Calculated properties

ZnInGaO4 [R3m], W on Ga's site, ordered model, charge +3, no free-carrier scattering, 1e20 defects/cm³, averaged over directions / PBEsol (partly with r2SCAN force constants) + T-matrix and Boltzmann transport (remark: the same calculation in r2SCAN missed its lab check on dopants that give free carriers; the defect's scattering is probably a little low; the real, disordered material conducts heat much less well; probably a little high, from the phonon mesh) / lattice thermal conductivity suppression (1 − κ<sub>L</sub>/κ<sub>L</sub>,0) at 300 K 28 % / 1/κ<sub>defective</sub> − 1/κ<sub>pristine</sub> at 300 K 17 m K/kW
Ta [Im-3m], randomly placed interstitial C atoms, 3.0 per 100 lattice sites / DFT (PBEsol) / ρ<sub>calc</sub> 16.9 g cm⁻³ / ΔV/V<sub>0</sub> vs. the defect-free crystal with equal site count (uncertainty ≥ 0.5 percentage points) 1.4 %
a-Si<sub>3</sub>N<sub>4</sub> with 4.3 NH<sub>2</sub>/nm² and 4.3 NH/nm², bis(cyclopentadienyl)dihydridomolybdenum adsorbed on a full inhibitor layer of acetylacetone (enol) (bound by Hacac + NH2* → C5H7O2* + NH3; 3.4 per nm²), 1.16 nm² surface unit cell / transition-state theory on HSE06-D3(BJ)//r2SCAN+rVV10 (remark: not checked against measurements; one patch of a glass that a learned potential made; the slab has a lower form; with estimated vibrations) / Arrhenius activation energy for molecular desorption (250 °C) 0.58 eV / lg(k<sub>des</sub>/s⁻¹), molecular desorption, T = 150 °C 10.1 / lg(k<sub>des</sub>/s⁻¹), molecular desorption, T = 250 °C 11.4 / lg(k<sub>des</sub>/s⁻¹), molecular desorption, T = 350 °C 12.3
polar orthorhombic (Pca21) HfO2 with Sc on 3.12% of the cation sites and Nb on 3.12% of the cation sites, stress-free, one quasi-random Hf30ScNbO64 cell / r2SCAN+rVV10 (remark: not checked against measurements) / ⟨ε<sub>∞</sub>⟩ 4.79